Simulation summary

Task: estimate the PBEsol on r2SCAN+rVV10 geometries result for a ferroelectric o-phase (Pca21) Hf₀.₅Zr₀.₅O₂ (001) layer between two grounded W (110) contacts (thickness 8 cation layers, ordered alloy, in-plane biaxial strain -1%, bcc-W strained to the film's lattice, single domain, abrupt interfaces, cubic fluorite as the polarization reference) (remark: the same calculation in r2SCAN+rVV10 missed its lab check; includes any change in the interface's bonding).
Answer: switching-induced shift of the electron injection barrier (P away from minus toward the electrode) -0.37 eV